Relaxed structures from a DFT study of Si on Hf's site near the interface of orthorhombic Hf0.5Zr0.5O2(100) on amorphous SiO2

They can include metastable forms and reference structures, such as a clean host or a free molecule. Learned potentials proposed many of the starting structures, and made any amorphous part.

A periodic cell (Hf24O174Si38Zr25), relaxed in r2SCAN:
261
Lattice="11.3069 0 0 0.0483 11.343 0 0 0 25.8547" pbc="T T T"
O 11.207 10.205 0.005
O 6.749 1.022 0.124
O 2.894 5.97 0.072
O 4.963 7.607 0.185
O 7.28 8.805 0.224
O 9.325 1.853 0.284
O 4.883 4.074 0.348
O 0.38 6.755 0.262
O 2.456 10.88 0.368
Zr 9.135 4.087 0.928
Zr 2.408 1.784 0.97
Hf 1.122 4.971 0.981
Hf 3.57 9.268 1.059
Zr 11.301 8.551 1.183
Hf 5.904 2.738 1.321
Zr 4.639 5.794 1.254
Zr 6.841 10.651 1.261
Hf 10.47 0.55 1.417
Hf 8.227 7.347 1.369
O 8.806 10.69 1.71
O 4.254 1.551 1.759
O 10.939 3.66 1.81
O 6.596 6.139 1.807
O 1.88 8.394 1.844
O 0.937 1.022 2.442
O 7.682 3.266 2.385
O 5.316 10.027 2.383
O 2.024 3.328 2.454
O 8.896 5.556 2.543
O 9.904 7.871 2.535
O 3.136 5.514 2.564
O 4.171 7.836 2.619
O 6.486 0.964 2.702
O 11.039 10.179 2.668
O 5.267 4.001 2.946
O 0.685 6.097 2.888
O 7.48 8.628 2.924
O 3.016 10.667 3.008
O 9.792 1.571 3.072
Zr 4.611 0.457 3.61
Zr 0.254 2.791 3.612
Zr 7.06 5.057 3.612
Zr 2.431 7.28 3.597
Zr 9.27 9.635 3.705
Hf 5.649 8.532 3.939
Hf 7.95 1.757 3.98
Hf 3.418 4.021 3.977
Hf 10.299 6.245 3.995
Hf 1.261 10.827 3.972
O 3.505 1.931 4.441
O 5.815 6.472 4.416
O 10.334 4.185 4.476
O 1.243 8.737 4.457
O 8.09 11.041 4.494
O 0.51 1.221 5.022
O 7.285 3.485 4.992
O 9.569 8.026 5.025
O 5.061 10.278 5.023
O 2.758 5.749 5.066
O 1.683 3.493 5.212
O 8.466 5.756 5.172
O 3.933 8.026 5.222
O 6.168 1.224 5.273
O 10.715 10.317 5.252
O 6.966 8.751 5.617
O 9.175 1.943 5.701
O 4.674 4.184 5.67
O 0.202 6.462 5.671
O 2.474 11.02 5.7
Zr 4.57 6.277 6.246
Zr 0.087 8.566 6.248
Zr 2.325 1.747 6.29
Zr 9.097 4.006 6.267
Zr 6.852 10.833 6.263
Hf 8.115 7.356 6.546
Hf 10.367 0.574 6.598
Hf 5.831 2.795 6.618
Hf 1.373 5.065 6.636
Hf 3.651 9.628 6.606
O 6.424 6.163 7.045
O 10.948 3.927 7.122
O 1.933 8.498 7.094
O 4.142 1.633 7.186
O 8.683 10.773 7.154
O 0.841 1.055 7.598
O 7.595 3.349 7.607
O 9.9 7.881 7.596
O 3.149 5.598 7.668
O 5.425 10.155 7.678
O 8.779 5.61 7.803
O 4.289 7.901 7.811
O 11.041 10.153 7.817
O 6.534 1.071 7.9
O 1.974 3.337 7.925
O 7.52 8.484 8.222
O 0.754 6.234 8.288
O 9.765 1.724 8.35
O 5.232 3.887 8.368
O 3.072 10.706 8.373
Zr 0.172 2.816 8.916
Zr 6.929 5.115 8.858
Zr 2.515 7.371 8.859
Zr 9.216 9.655 8.858
Zr 4.795 0.527 9.018
Hf 10.227 6.371 9.107
Hf 1.221 10.79 9.139
Hf 5.689 8.59 9.225
Hf 7.893 1.832 9.312
Hf 3.466 3.979 9.384
O 5.736 6.546 9.667
O 1.249 8.731 9.652
O 10.365 4.352 9.764
O 3.533 1.907 9.928
O 8.492 11.227 9.994
O 0.59 1.173 10.125
O 7.428 3.617 10.2
O 9.644 8.086 10.195
O 2.638 5.799 10.26
O 5.056 10.233 10.349
O 8.405 5.945 10.359
O 10.786 10.296 10.369
O 6.265 1.092 10.478
O 3.875 8.066 10.491
O 1.613 3.491 10.673
O 7.242 8.948 10.672
O 4.575 4.368 11.006
O 11.315 6.517 10.968
O 9.268 2.203 11.053
O 2.363 10.916 11.095
Zr 9.046 4.196 11.334
Zr 4.471 6.263 11.445
Zr 0.147 8.602 11.43
Zr 2.216 1.581 11.485
Hf 10.013 0.402 11.606
Zr 6.853 10.777 11.605
Hf 8.262 7.514 11.714
Hf 1.247 5.274 11.829
Hf 3.463 9.505 12.149
O 6.375 6.619 12.188
O 1.872 8.319 12.264
O 10.844 4.036 12.463
O 8.355 0.062 12.61
O 0.284 1.492 12.649
O 3.001 5.876 12.935
O 9.854 8.021 12.923
O 10.809 10.26 12.901
O 8.477 5.498 12.977
O 5.202 10.763 13.02
O 3.439 1.366 13.092
O 4.612 8.024 13.19
O 7.244 8.758 13.172
Si 0.207 2.912 13.379
O 1.797 3.438 13.403
Si 6.138 7.649 13.478
O 0.694 6.109 13.652
Si 4.63 0.662 13.894
O 5.907 1.736 14.018
Si 10.273 9.196 14.001
O 2.717 10.054 14.017
O 4.398 3.884 14.12
Si 2.133 6.348 14.297
Si 7.791 5.502 14.441
Si 2.858 3.768 14.626
Si 5.726 3.18 14.659
O 7.025 4.063 14.653
O 6.664 6.673 14.703
O 10.897 2.819 14.835
O 0.311 8.845 14.809
O 2.543 7.657 15.118
Si 1.9 9.148 15.058
O 9.14 9.46 15.131
O 2.462 5.127 15.355
O 4.329 0.512 15.536
O 8.924 5.562 15.564
O 2.741 2.571 15.708
O 0.467 0.499 15.899
Si 11.052 1.908 16.151
O 5.237 2.931 16.371
Si 3.872 1.735 16.458
O 9.546 1.601 16.644
O 1.829 9.763 16.591
Si 9.258 9.128 16.719
Si 9.577 6.022 16.954
O 9.762 7.61 16.957
Si 0.614 10.708 17.077
O 10.918 5.179 17.245
O 0.549 2.765 17.258
O 10.445 10.053 17.323
O 7.565 3.066 17.382
O 7.792 9.33 17.444
Si 6.108 3.568 17.739
Si 8.786 2.173 17.937
O 3.56 1.485 17.995
O 6.11 5.16 17.995
Si 11.155 3.878 18.189
O 8.658 5.574 18.187
O 0.88 0.149 18.469
O 8.136 0.952 18.746
O 9.808 3.13 18.758
Si 7.074 8.998 18.887
O 5.455 2.828 18.979
Si 7.295 5.848 18.953
O 7.226 7.422 19.153
O 5.474 9.185 19.202
Si 4.199 1.915 19.443
O 0.802 4.281 19.401
O 1.364 6.904 19.662
O 0.659 9.403 19.872
O 7.864 9.934 19.948
Si 0.402 10.984 19.919
Si 8.523 0.04 20.027
O 10.149 11.245 20.108
O 4.764 0.624 20.186
O 7.358 5.091 20.36
Si 1.237 5.46 20.391
O 3.245 2.702 20.476
Si 1.572 8.267 20.523
O 3.12 8.76 20.467
Si 4.726 8.849 20.632
O 2.698 5.168 20.991
O 1.094 0.397 21.118
O 8.034 0.848 21.304
O 5.098 4.267 21.283
O 5.27 7.482 21.316
Si 3.561 3.936 21.531
O 0.195 5.567 21.622
Si 6.602 4.609 21.703
O 5.124 9.986 21.72
Si 4.744 0.21 21.77
O 0.965 8.025 22.011
O 7.336 3.271 22.208
O 3.315 0.454 22.405
Si 7.312 1.679 22.447
Si 1.731 0.64 22.573
O 5.802 1.118 22.581
O 6.537 5.779 22.813
Si 0.435 6.682 22.787
Si 5.504 7.035 22.867
O 1.401 2.12 23.143
O 3.345 3.706 23.11
O 4.114 6.681 23.585
O 10.393 6.762 23.656
O 6.202 8.227 23.721
O 1.265 10.89 23.656
O 8.164 1.402 23.784
O 1.639 6.288 23.76
Si 2.485 2.825 24.175
Si 2.854 6.95 24.616
O 3.296 1.688 24.961
O 2.703 8.474 25.122
Si 10.209 6.407 25.25
Si 5.895 8.652 25.237
Si 7.952 1.874 25.291
Si 1.155 11.048 25.251
O 1.859 3.541 25.527
O 10.71 4.774 25.51
O 7.447 3.374 25.614
O 5.221 10.076 25.619
O 0.591 1.171 25.762
O 8.652 5.857 25.776
O 9.697 7.943 25.846

A periodic cell (Hf24O174Si38Zr25), relaxed in r2SCAN:
261
Lattice="11.3069 0 0 0.0483 11.343 0 0 0 25.8547" pbc="T T T"
O 11.175 10.231 0.017
O 6.726 1.03 0.13
O 2.857 5.986 0.101
O 4.915 7.636 0.202
O 7.243 8.813 0.237
O 9.302 1.845 0.268
O 0.336 6.754 0.285
O 4.87 4.09 0.353
O 2.432 10.899 0.366
Zr 9.112 4.082 0.914
Zr 2.398 1.796 0.958
Hf 1.091 4.967 0.966
Hf 3.537 9.279 1.067
Zr 11.279 8.566 1.174
Hf 5.889 2.745 1.312
Zr 4.617 5.811 1.252
Zr 6.819 10.664 1.264
Hf 10.452 0.562 1.415
Hf 8.208 7.358 1.37
O 8.785 10.697 1.721
O 4.238 1.563 1.772
O 10.916 3.657 1.807
O 6.574 6.155 1.809
O 1.847 8.412 1.869
O 0.921 1.028 2.441
O 7.665 3.276 2.372
O 5.309 10.039 2.404
O 2.008 3.34 2.462
O 9.892 7.881 2.534
O 3.143 5.525 2.583
O 8.879 5.564 2.551
O 4.149 7.86 2.639
O 6.471 0.974 2.71
O 11.019 10.186 2.675
O 0.677 6.096 2.901
O 7.471 8.628 2.941
O 5.258 4.001 2.957
O 3.004 10.677 3.006
O 9.774 1.586 3.069
Zr 4.597 0.467 3.613
Zr 0.24 2.795 3.605
Zr 7.042 5.068 3.605
Zr 2.412 7.288 3.603
Zr 9.253 9.643 3.707
Hf 7.936 1.772 3.972
Hf 3.407 4.03 3.978
Hf 10.287 6.254 3.987
Hf 5.64 8.546 3.951
Hf 1.248 10.825 3.967
O 5.806 6.483 4.424
O 3.496 1.938 4.462
O 10.337 4.199 4.483
O 1.24 8.748 4.484
O 8.081 11.06 4.509
O 0.499 1.219 5.011
O 7.274 3.498 4.976
O 9.569 8.034 5.028
O 5.053 10.292 5.041
O 2.74 5.756 5.061
O 1.671 3.492 5.23
O 8.46 5.761 5.185
O 3.932 8.035 5.246
O 6.141 1.251 5.286
O 10.697 10.321 5.259
O 6.97 8.767 5.631
O 9.165 1.957 5.691
O 4.668 4.209 5.683
O 0.184 6.483 5.686
O 2.479 11.024 5.699
Zr 4.574 6.29 6.244
Zr 2.296 1.734 6.282
Zr 9.083 4.013 6.263
Zr 0.07 8.586 6.275
Zr 6.85 10.851 6.262
Hf 8.139 7.364 6.544
Hf 10.346 0.573 6.596
Hf 5.824 2.823 6.615
Hf 1.335 5.086 6.604
Hf 3.648 9.631 6.627
O 10.92 3.969 7.141
O 6.419 6.19 7.057
O 1.935 8.502 7.128
O 8.659 10.775 7.195
O 4.103 1.751 7.259
O 0.816 1.054 7.572
O 7.561 3.394 7.573
O 3.119 5.589 7.626
O 9.905 7.882 7.614
O 5.435 10.169 7.698
O 8.782 5.64 7.845
O 4.29 7.899 7.85
O 11.017 10.158 7.831
O 6.511 1.106 7.882
O 1.916 3.351 7.938
O 7.528 8.463 8.221
O 9.734 1.766 8.294
O 0.785 6.227 8.328
O 3.084 10.784 8.348
O 5.218 3.971 8.463
Zr 6.962 5.175 8.874
Zr 2.512 7.343 8.875
Zr 9.174 9.65 8.919
Zr 4.797 0.594 9.025
Zr 0.028 2.891 8.982
Hf 1.215 10.838 9.096
Hf 3.35 3.94 9.211
Hf 10.251 6.335 9.18
Hf 5.749 8.624 9.212
Hf 7.896 1.87 9.298
O 5.795 6.608 9.743
O 1.339 8.792 9.673
O 10.39 4.421 9.841
O 3.606 2.021 10.022
O 8.514 11.294 10.011
O 0.602 1.219 10.096
O 7.466 3.661 10.099
O 9.728 8.073 10.219
O 2.966 5.68 10.263
O 6.247 1.151 10.442
O 5.08 10.251 10.367
O 10.801 10.335 10.379
O 8.438 5.948 10.51
O 3.873 8.121 10.471
O 7.376 9.066 10.613
O 1.625 3.551 10.654
O 9.365 2.276 10.914
O 0.263 6.637 10.959
O 2.395 10.998 10.983
Zr 0.23 8.705 11.449
Zr 2.151 1.625 11.493
Zr 4.603 6.451 11.542
Hf 10.012 0.489 11.586
Zr 8.766 4.125 11.63
O 5.198 4.545 11.715
Hf 8.366 7.578 11.746
Zr 6.882 10.875 11.67
Hf 1.276 5.267 11.867
Hf 3.573 9.602 11.889
O 6.46 6.982 12.249
O 1.931 8.624 12.375
O 10.8 4.119 12.53
O 8.35 0.281 12.604
O 0.233 1.596 12.583
O 7.263 3.239 12.724
O 3.031 6.036 12.809
O 9.947 8.128 12.937
O 10.822 10.391 12.936
O 4.977 10.889 13.009
Si 5.834 3.902 13.076
O 8.481 5.807 13.131
O 4.613 8.186 13.14
O 7.189 9.232 13.086
O 2.94 1.083 13.275
O 1.845 3.447 13.325
Si 0.222 2.978 13.395
Si 6.187 8.066 13.492
O 4.502 3.172 13.732
O 0.841 6.004 13.774
Si 10.354 9.302 14.031
Si 3.862 0.096 14.137
O 6.206 4.945 14.277
Si 2.322 6.274 14.307
O 2.959 10.108 14.411
Si 3.1 3.549 14.456
Si 7.539 5.842 14.473
O 6.85 7.32 14.777
O 0.426 8.925 14.783
O 11.008 2.765 14.863
O 2.997 5.023 15.108
O 2.62 7.605 15.164
Si 1.969 9.084 15.235
O 9.209 9.511 15.153
O 4.461 0.659 15.547
O 2.745 2.528 15.652
O 8.428 5.414 15.743
O 0.444 0.378 15.955
Si 11.077 1.829 16.169
Si 3.981 1.911 16.497
O 9.534 1.578 16.581
O 5.053 3.136 16.617
O 9.7 7.474 16.75
Si 9.245 9.027 16.716
O 1.81 9.643 16.764
Si 9.41 5.901 16.929
O 10.743 4.991 17.036
Si 0.574 10.621 17.169
O 0.546 2.675 17.302
O 7.513 3.053 17.35
O 10.446 9.883 17.398
O 7.803 9.215 17.479
Si 6.067 3.573 17.806
Si 8.721 2.136 17.857
O 3.576 1.493 18.007
Si 11.064 3.816 18.126
O 6.177 5.152 18.192
O 8.752 5.61 18.362
O 0.795 0.122 18.524
O 8.121 0.874 18.65
O 9.747 3.053 18.727
Si 7.07 8.947 18.933
O 5.568 2.767 19.119
Si 7.36 5.826 19.116
O 5.452 9.096 19.192
O 0.665 4.35 19.321
O 7.285 7.409 19.321
Si 4.244 1.893 19.444
O 1.277 6.916 19.666
Si 8.453 0.065 20.004
O 0.609 9.417 19.977
O 7.782 9.965 19.972
Si 0.324 10.992 19.984
O 4.712 0.554 20.188
O 10.071 11.231 20.177
Si 1.145 5.457 20.362
O 3.088 8.711 20.44
O 3.292 2.683 20.499
O 7.451 5.097 20.54
Si 1.537 8.255 20.548
Si 4.693 8.792 20.619
O 2.601 5.125 20.951
O 1.019 0.453 21.147
O 7.948 0.966 21.219
O 5.054 4.413 21.266
O 5.226 7.437 21.336
Si 3.544 3.956 21.502
O 0.136 5.551 21.627
O 5.066 9.924 21.719
Si 4.693 0.149 21.761
Si 6.551 4.63 21.791
O 0.983 7.986 22.053
O 7.168 3.259 22.35
O 3.27 0.402 22.417
Si 7.23 1.659 22.451
Si 1.7 0.654 22.582
O 5.757 1.021 22.604
Si 0.404 6.65 22.796
O 6.471 5.78 22.926
Si 5.449 7.04 22.897
O 3.351 3.729 23.096
O 1.406 2.135 23.164
O 4.046 6.723 23.609
O 10.359 6.762 23.662
O 6.149 8.249 23.734
O 1.212 10.905 23.663
O 8.124 1.354 23.769
O 1.582 6.244 23.804
Si 2.503 2.849 24.166
Si 2.788 6.957 24.635
O 3.312 1.719 24.971
O 2.62 8.478 25.156
Si 5.856 8.672 25.247
Si 7.93 1.864 25.266
Si 10.178 6.413 25.251
Si 1.126 11.066 25.252
O 1.857 3.553 25.525
O 10.685 4.773 25.504
O 7.435 3.369 25.597
O 5.187 10.095 25.64
O 0.575 1.192 25.768
O 8.629 5.862 25.788
O 9.668 7.955 25.843

A periodic cell (Hf24O174Si38Zr25, charge -1, net moment 1 μB), relaxed in r2SCAN:
261
Lattice="11.3069 0 0 0.0483 11.343 0 0 0 25.8547" pbc="T T T"
O 11.2 10.221 0.006
O 6.744 1.018 0.13
O 2.869 5.979 0.108
O 4.937 7.622 0.204
O 7.263 8.804 0.228
O 9.32 1.843 0.272
O 0.352 6.749 0.276
O 4.875 4.076 0.357
O 2.45 10.895 0.361
Zr 2.419 1.796 0.948
Zr 9.127 4.08 0.918
Hf 1.099 4.953 0.955
Hf 3.557 9.284 1.082
Zr 11.299 8.561 1.171
Hf 5.905 2.736 1.321
Zr 4.639 5.8 1.257
Zr 6.845 10.652 1.267
Hf 10.475 0.558 1.415
Hf 8.227 7.351 1.369
O 8.81 10.691 1.71
O 4.257 1.544 1.755
O 10.934 3.642 1.796
O 6.597 6.138 1.801
O 1.865 8.401 1.862
O 0.95 1.026 2.434
O 2.031 3.346 2.433
O 7.691 3.265 2.375
O 5.33 10.031 2.402
O 8.905 5.558 2.532
O 9.914 7.873 2.53
O 3.184 5.525 2.604
O 4.163 7.859 2.634
O 6.49 0.967 2.703
O 11.042 10.183 2.668
O 0.702 6.081 2.887
O 7.488 8.623 2.927
O 5.283 3.979 2.955
O 3.024 10.659 2.996
O 9.799 1.572 3.067
Zr 4.622 0.456 3.613
Zr 0.271 2.79 3.603
Zr 7.069 5.056 3.608
Zr 2.433 7.281 3.607
Zr 9.277 9.635 3.71
Hf 7.96 1.756 3.978
Hf 3.431 4.021 3.985
Hf 10.31 6.25 3.985
Hf 5.655 8.536 3.951
Hf 1.269 10.822 3.969
O 3.506 1.925 4.432
O 5.817 6.471 4.403
O 10.352 4.186 4.461
O 1.256 8.741 4.473
O 8.094 11.041 4.497
O 0.519 1.216 5.009
O 7.297 3.484 4.98
O 9.586 8.03 5.021
O 5.064 10.285 5.041
O 2.765 5.755 5.077
O 8.481 5.754 5.148
O 1.695 3.492 5.204
O 3.95 8.028 5.239
O 6.166 1.23 5.271
O 10.723 10.318 5.253
O 6.977 8.755 5.615
O 9.185 1.934 5.688
O 4.681 4.184 5.678
O 0.208 6.473 5.67
O 2.488 11.013 5.696
Zr 4.59 6.284 6.249
Zr 2.326 1.73 6.277
Zr 9.118 4.002 6.25
Zr 0.102 8.585 6.276
Zr 6.856 10.837 6.272
Hf 8.14 7.358 6.534
Hf 10.369 0.559 6.611
Hf 5.843 2.793 6.619
Hf 1.375 5.086 6.618
Hf 3.664 9.628 6.639
O 6.451 6.137 7.005
O 10.966 3.942 7.104
O 1.957 8.499 7.121
O 4.135 1.67 7.204
O 8.676 10.755 7.171
O 0.847 1.058 7.584
O 7.605 3.361 7.582
O 9.915 7.887 7.591
O 3.174 5.578 7.661
O 5.452 10.148 7.714
O 8.831 5.61 7.763
O 4.316 7.897 7.835
O 11.034 10.158 7.832
O 6.54 1.083 7.881
O 1.96 3.341 7.903
O 7.516 8.415 8.213
O 9.767 1.773 8.297
O 0.808 6.23 8.294
O 5.257 3.882 8.415
O 3.089 10.73 8.372
Zr 6.999 5.13 8.818
Zr 0.136 2.822 8.922
Zr 2.565 7.365 8.921
Zr 9.138 9.641 8.921
Zr 4.825 0.532 9.049
Hf 10.274 6.389 9.096
Hf 1.226 10.774 9.144
Hf 3.415 3.948 9.228
Hf 7.912 1.857 9.308
Hf 5.691 8.588 9.29
O 5.784 6.507 9.639
O 10.383 4.388 9.748
O 1.293 8.727 9.659
O 3.604 1.979 9.949
O 8.595 11.316 9.974
O 0.567 1.171 10.095
O 7.472 3.648 10.17
O 9.719 8.078 10.186
O 2.754 5.692 10.268
O 8.433 5.99 10.312
O 6.298 1.109 10.436
O 5.084 10.239 10.398
O 10.819 10.28 10.399
O 3.934 8.032 10.514
O 7.406 9.099 10.557
O 1.63 3.491 10.659
O 0.101 6.528 10.942
O 9.336 2.267 10.998
O 2.385 10.942 11.062
Zr 9.062 4.253 11.324
Zr 4.591 6.061 11.369
Zr 2.205 1.58 11.477
Zr 0.191 8.612 11.465
Hf 10.062 0.447 11.581
Hf 8.303 7.581 11.684
Zr 6.886 10.834 11.687
Hf 1.294 5.278 11.857
O 5.466 4.336 12.04
O 6.36 6.947 12.087
Hf 3.508 9.553 12.226
O 1.915 8.367 12.27
O 10.841 4.082 12.467
O 8.396 0.195 12.594
O 0.304 1.545 12.62
O 8.516 5.683 12.887
O 3.076 5.92 12.907
O 9.862 8.093 12.917
O 10.81 10.33 12.926
O 5.219 10.915 13.022
O 3.389 1.426 13.055
O 7.274 8.998 13.07
O 5.935 1.993 13.382
Si 0.195 2.947 13.389
Si 5.674 3.594 13.432
Si 6.172 7.881 13.446
O 4.651 8.289 13.385
O 1.753 3.504 13.462
O 0.755 6.172 13.617
Si 4.743 0.939 13.784
Si 10.268 9.263 14.015
O 2.657 10.133 14.017
O 4.301 3.784 14.244
O 6.904 4.212 14.291
Si 7.751 5.585 14.331
Si 2.198 6.38 14.282
O 6.774 6.88 14.605
Si 2.799 3.757 14.741
O 10.832 2.8 14.811
O 0.299 8.86 14.804
O 2.558 7.707 15.096
Si 1.886 9.187 15.053
O 9.127 9.504 15.147
O 4.624 0.942 15.432
O 2.442 5.18 15.373
O 8.801 5.474 15.54
O 2.621 2.551 15.791
O 0.303 0.46 15.898
Si 10.924 1.888 16.136
Si 3.974 1.993 16.495
O 9.391 1.662 16.58
O 1.806 9.79 16.587
Si 9.24 9.088 16.722
O 4.905 3.317 16.755
O 9.727 7.555 16.838
Si 9.485 5.975 16.905
Si 0.568 10.698 17.081
O 10.824 5.123 17.189
O 0.42 2.707 17.269
O 7.421 3.166 17.372
O 10.434 9.974 17.367
O 7.796 9.254 17.499
Si 8.625 2.237 17.873
Si 5.986 3.669 17.891
O 3.657 1.431 17.987
Si 11.039 3.847 18.171
O 8.613 5.62 18.199
O 6.068 5.239 18.311
O 0.852 0.131 18.471
O 8.052 0.97 18.681
O 9.674 3.14 18.734
Si 7.088 8.978 18.959
Si 7.344 5.879 19.124
O 5.587 2.768 19.176
O 5.465 9.073 19.207
Si 4.274 1.858 19.436
O 0.677 4.259 19.39
O 7.368 7.457 19.393
O 1.261 6.873 19.659
O 0.613 9.402 19.917
Si 0.352 10.985 19.913
Si 8.471 0.118 19.983
O 7.773 10.031 19.979
O 10.096 11.262 20.059
O 4.742 0.521 20.183
Si 1.164 5.418 20.375
O 3.081 8.673 20.418
O 3.314 2.657 20.486
O 7.496 5.107 20.529
Si 1.522 8.233 20.511
Si 4.684 8.765 20.619
O 2.635 5.111 20.937
O 1.031 0.404 21.122
O 8.052 0.985 21.252
O 5.081 4.409 21.265
O 5.222 7.414 21.34
Si 3.573 3.935 21.484
O 0.169 5.525 21.649
O 5.041 9.894 21.728
Si 4.712 0.129 21.756
Si 6.584 4.63 21.775
O 0.96 7.988 22.019
O 7.187 3.256 22.34
O 3.289 0.414 22.399
Si 7.267 1.657 22.453
Si 1.711 0.637 22.556
O 5.804 0.987 22.58
Si 0.419 6.654 22.793
O 6.505 5.779 22.913
Si 5.465 7.026 22.901
O 1.409 2.12 23.133
O 3.364 3.705 23.076
O 4.075 6.693 23.626
O 10.374 6.761 23.658
O 6.159 8.242 23.731
O 1.238 10.897 23.652
O 8.144 1.36 23.78
O 1.607 6.271 23.795
Si 2.505 2.832 24.143
Si 2.815 6.955 24.646
O 3.313 1.703 24.949
Si 10.191 6.41 25.248
O 2.654 8.477 25.155
Si 5.87 8.662 25.248
Si 1.148 11.061 25.244
Si 7.946 1.861 25.279
O 1.866 3.549 25.496
O 10.699 4.769 25.496
O 7.445 3.364 25.605
O 5.204 10.085 25.641
O 0.592 1.185 25.758
O 8.643 5.857 25.776
O 9.684 7.952 25.841
